Simulation summary

triclinic TiAlCa2Si2O9F [P-1] was studied in r2SCAN shifted to the HSE06 gap, where its long-wavelength index of refraction equals 1.80, its ε∞ equals 3.23, its index of refraction at 589 nm equals 1.83, its birefringence in the long-wavelength limit equals 0.083, its optical anisotropy Δn (589 nm) equals 0.096 and its Abbe coefficient equals 36.
orthorhombic Sn3AuY2 [Fmmm] was studied in r2SCAN, where its Sn 5p orbital occupancy per atom equals 3.0 and its occupied Sn 5p band centre relative to EF equals -3.28 eV.
cubic Pd6YO8 [Fm-3m] was studied in r2SCAN, where its bulk modulus B0 equals 157 GPa.
Within r2SCAN, Cu2AgZn [Cmcm] is found to have an average Bader volume per Cu atom of 12.5 Å3, an average Bader volume per Ag atom of 16.5 Å3 and an average Bader volume per Zn atom of 12.2 Å3.